DFT results

| crystal | theory | film extinction coefficient at 365 nm | film refractive index at 365 nm |
|---|---|---|---|
| L10 PtCd | r²SCAN, with independent particles | 2.36 | 1.89 |